We ran r2SCAN on Cs2Ca2Cl5Br (Cmmm, #65) (remark: doubtful: it includes the strain energy of another functional's geometry) and found that its E_f is -2.58 eV per atom. We ran PBE on YRu3AlSi (P6_3/mmc, #194) and found that its E_f is -0.51 eV per atom.